First-principles data

| crystal | space group | system | method | remark | result | experiment |
|---|---|---|---|---|---|---|
| A15 Nb<sub>3</sub>In | - | neutral V<sub>In</sub>, in the indium-rich limit, using a cell of 32 atoms | PET-OMAD-S (machine-learned potential) | - | energy of formation 3.09 eV | - |
| ordered HgSe<sub>0.25</sub>S<sub>0.75</sub> | P-43m | Bi<sub>S</sub>, 1 of 12 replaced | LAK | - | calculated energy gap between occupied and unoccupied states 0.000 eV | - |
| InAlSb2 | R3m | (11-20) surface, 11.4 Å film | DFT-PBE | - | surface energy per unit area 0.42 J m-2 | - |
| ordered Ga<sub>0.75</sub>Al<sub>0.25</sub>N(010) slab | Cm | 6.3 Å thin film | DFT-r2SCAN | - | EA 3.63 eV | - |
| MoNi4 | I4/m | (001) surface, 5.3 Å film | DFT-PBEsol | - | density of states within about 0.2 eV of the Fermi energy 1.108 states/eV per atom | - |
| Si2GeN4 | P21/m | (010) surface, 4.4 Å film | HSE06@PBE | - | EA 4.86 eV | - |
| ordered In<sub>0.75</sub>Ga<sub>0.25</sub>As | P3m1 | - | DFT-PBEsol | - | crystallographic density D<sub>x</sub> 5.513 g/cm^3; mean NN distance 2.567 angstrom; cell parameter a 4.224 angstrom; lattice parameter c 13.92 angstrom; mean nearest-neighbour (NN) distance of indium for a coordination number of 4 2.618 angstrom; mean nearest-neighbour (NN) distance of gallium for a coordination number of 4 2.527 angstrom | - |
| NiAs | - | (11-20) film, about 7 Å thick, with Fe for the outermost Ni | DFT-PBEsol | - | density of states within about 0.2 eV of the Fermi energy 0.750 states/eV per atom; degree of spin polarisation around E<sub>F</sub> -23.65 %; highest spin moment of any atom 1.534 μ_B | - |
| ordered Ga<sub>0.5</sub>Al<sub>0.5</sub>P(100) slab | P-4m2 | 5.8 Å thin film | PET-OMat-S+D3(BJ) (machine-learned potential) | - | surface energy per unit area 1.13 J m-2 | - |
| Rh (rhodium) | - | (11-20) thin film, thickness of about 8 Å, with substitution of the outermost Rh by Co | DFT-PBEsol | - | net magnetic moment μ 1.07 μB per atom | - |
| PbSnSe<sub>2</sub>(100) slab | P4/nmm | 8.7 Å thin film | DFT-PBE | - | surface energy per unit area 0.20 J m-2 | - |
| Mn<sub>3</sub>Sn(0001) slab | P6<sub>3</sub>/mmc | 8.5 Å thin film | DFT-PBE | doubtful: it includes the strain energy of another functional's geometry | surface energy per unit area 1.52 J m-2 | - |
| thortveitite-type magnesium pyroarsenate | - | - | DFT-PBE | - | enthalpy of formation -1.79 eV atom⁻¹ | - |
| CuAu-ordered Al<sub>0.5</sub>Ga<sub>0.5</sub>As | - | - | DFT-PBEsol | - | Debye temperature derived from elastic moduli 351.1 K | - |
| WGeSi(100) slab | C2/m | 16.0 Å thin film | DFT-PBE | - | density of states within about 0.2 eV of the Fermi energy 0.547 states/eV per atom | - |
| Fe<sub>3</sub>Co<sub>2</sub>(0001) slab | R-3m | 12.3 Å thin film | DFT-r2SCAN | - | density of states within about 0.2 eV of the Fermi energy 0.541 states/eV per atom; degree of spin polarisation around E<sub>F</sub> -56.96 %; highest spin moment of any atom 2.882 μ_B | - |
| khatyrkite (Al<sub>2</sub>Cu) | - | (101) slab, 9.4 Å thin film | PBE+D4 | - | density of states within about 0.2 eV of the Fermi energy 0.380 states/eV per atom | - |
| Ga<sub>2</sub>NAs(11-20) slab | P3m1 | 5.4 Å thin film | DFT-PBE | - | ionisation energy 5.06 eV | - |
| SnGeSi | P3m1 | As substituting for Ge (next to 1 Ge and 3 Sn), 1 in 8 | PBEsol+D3(BJ) | doubtful: it includes the strain energy of another functional's geometry | substitutional energy 0.28 eV | - |
| BiSbTe<sub>3</sub> | C2/m | - | DFT (LDA) | doubtful: it includes the strain energy of another functional's geometry | enthalpy of formation -0.15 eV atom⁻¹ | - |
| NbSeTe | P-3m1 | 2D sheet, 2 ML | PBE+D3(BJ) | - | cleaving energy 0.61 J m-2 | - |
| rock-salt titanium nitride | Fm-3m | - | DFT-PBEsol | - | enthalpy of formation -1.96 eV atom⁻¹ | formation enthalpy -80 kcal/mol (298 K) |
| TiO<sub>2</sub> (titanium dioxide) | Pnma | (010) slab, 5.7 Å thin film | DFT-HSE06 | - | ionisation energy 8.93 eV | TiO2 (anatase, I41/amd): ionisation energy 7.3 eV (valence band maximum relative to vacuum) |
| TiTaNbC<sub>3</sub> | I4mm | neutral V<sub>Ti</sub>, 30-atom supercell, referenced to the pure elements | DFT-PBE | doubtful: it includes the strain energy of another functional's geometry | energy of formation 5.72 eV | - |